With r²SCAN, we obtain for intermetallic Ni₃Ir₂ (R3̄m) a shear modulus of 138 GPa and a Young's modulus of 352 GPa.
With r²SCAN, we obtain for the (101) surface plane of TaWSi₄ (tantalum tungsten silicide) (P4/mmm) a work function of 5.04 eV.
Calculations on LaZnGeO (P4/nmm) with r²SCAN yield a bulk modulus of 68 GPa.
With r²SCAN, we obtain for a (210)-oriented C15 ScFe₂ surface a surface energy of 2.12 J/m2.